Simulation summary

| Formula | Space group | System | Theory | Remark | Result |
|---|---|---|---|---|---|
| Al$_{3}$In$_{3}$SbP$_{2}$As$_{3}$ | P31m | - | DFT (PBEsol) | - | volume 25.4 Å³ per atom |
| HfZr3O8 | I-42m | Ta substituting for Zr (site 1 of 2), 1 in 12 | DFT (PBE) | doubtful: it includes the strain energy of another functional's geometry | substitution energy 3.35 eV |
| Pt4Si3Ge | Pm | - | DFT (PBE) | - | mean distance from Si to its 8 nearest neighbours 2.648 Å; mean distance from Ge to its 8 nearest neighbours 2.689 Å |
| MgZnCl4 | P2/m | neutral Mg-on-Zn antisite, 24-atom cell | PBE+D3(BJ) | - | mean outward shift of the defect site's first shell of neighbours 0.022 Å; largest shift of a host atom 0.026 Å |
| La$_{2}$Mg$_{17}$ | P6$_{3}$/mmc | Mg$_{\mathrm{La}}^{0}$ defect (18-fold site), 38-atom simulation cell, La-rich chemical potentials | PET-MAD-S 1.6 (machine-learned potential) | - | formation energy 1.89 eV |
| GaInNAs | P3m1 | (11-20)-oriented surface, d$_{slab}$ = 3.6 Å | DFT (PBEsol) | - | electron affinity 3.80 eV |
| SnZrBa$_{2}$O$_{6}$ | P4/mmm | - | DFT (PBEsol) | - | lattice constant a 4.165 Å; lattice constant c 8.260 Å |
| Pd$_{2}$SrAs$_{2}$ | P4/nmm | - | optB86b-vdW | - | density of states within about 0.2 eV of the Fermi level 0.530 states/eV per atom |
| cubic palladium diselenide | - | (001)-oriented surface, d$_{slab}$ = 9.4 Å | PET-OMAD-S (machine-learned potential) | - | surface energy 0.32 J/m² |
| AgLi$_{5}$Cl$_{6}$ | C2/m | V$_{\mathrm{Li}}^{0}$ defect (site 3 of 3), 24-atom host supercell | DFT-LDA | - | mean outward shift of the defect site's first shell of neighbours 0.044 Å; largest shift of a host atom 0.150 Å |
| WGeSi | I4mm | - | r2SCAN+SOC | doubtful: it includes the strain energy of another functional's geometry | formation energy -0.04 eV per atom |
| GaCsS$_{2}$-mC16 | - | Cs$_{\mathrm{i}}^{0}$ defect, 32-atom host supercell | DFT-LDA | - | calculated widest gap near the Fermi level 1.770 eV; calculated gap between filled and empty levels 0.080 eV |
| Ga$_{3}$B$_{2}$As$_{4}$Sb | R3m | (11-20)-oriented surface, d$_{slab}$ = 3.9 Å | AM05 | - | electron affinity 3.77 eV |
| HgPdMgLi | F-43m | (110)-oriented surface, d$_{slab}$ = 6.9 Å | DFT (PBEsol) | doubtful: it includes the strain energy of another functional's geometry | surface energy 1.00 J/m² |
| Cs2Au2Br3Cl3 | Fmm2 | (110) surface, 12.0 Å film | DFT (PBE) | - | surface energy 0.07 J/m² |
| CaCdF4 | P4/mmm | (101) surface, 9.5 Å film | revPBE+D3(BJ) | doubtful: it includes the strain energy of another functional's geometry | surface energy 0.56 J/m² |